Sr₃CdZn₅O₉ (Cc) | DFT (r2SCAN) | static εr 10.2
Be₂VO₃F₃ (C2) | DFT (r2SCAN) | static εr 5.0
Cs₂RbBiCl₆ (R3̄) | r2SCAN+rVV10 | static εr 7.4
ZrNb2O6F2 (Cm) | r2SCAN+rVV10 | static εr 26.0
LuCuS₂ (R3m) | DFT (r2SCAN) | static εr 15.2
B8 magnesium telluride | r2SCAN+rVV10 | static εr 17.6; vs measured: MgTe (β, wurtzite, P63mc): static permittivity 6.1
stannous bromide (Pnma) | r2SCAN+rVV10 | static εr 39.9
BeAl₂Te₄ (I4̄) | r2SCAN+rVV10 | static εr 9.2
TlPaO₄ (R3̄m) | DFT (r2SCAN) | static εr 29.7
CaSnP₂Se₆ (R3) | DFT (r2SCAN) | static εr 14.3
GeSi2O6 (P42/mnm) | DFT (r2SCAN) | static εr 11.4
Mg₆V₄O₁₃(AsO₄)₂ (C2/m) | DFT (r2SCAN) | static εr 19.4
Cs₂Pd₃S₄ (Fmmm) | r2SCAN+rVV10 | static εr 8.6; vs measured: Cs2Pd3S4 (C2/m): static permittivity 8 (approximate value)
RbCu₂VS₄ (Ama2) | r2SCAN+rVV10 | static εr 8.0
AcInSe₂ (R3̄m) | DFT (r2SCAN) | static εr 28.5
HgAlS2 (C2/m) | r2SCAN+rVV10 | static εr 10.2
rhombohedral germanium monoselenide | r2SCAN+rVV10 | static εr 59.5
tellurium(IV) oxide (P4̄2₁m) | DFT (r2SCAN) | static εr 15.2; vs measured: TeO2 (paratellurite, P41212): static permittivity 23.44 (single crystal, 300 K)
barium tellurite (P2₁/m) | hybrid DFT (HSE06) | static εr 15.8; vs measured: BaTeO3 (phase not stated): static permittivity 10 (ceramic, microwave frequency)
YBr₄O(ClO₂) (P1̄) | r2SCAN+rVV10 | static εr 11.9
Pb₂SnF₆ (Pcc2) | r2SCAN+rVV10 | static εr 26.9
CaHg₂B₆O₁₂ (P1̄) | hybrid DFT (HSE06) | static εr 5.7
PtP₂H₂ (Pbca) | r2SCAN+rVV10 | static εr 11.2
PbGe₂Br₃Cl₃ (P3) | r2SCAN+rVV10 | static εr 25.4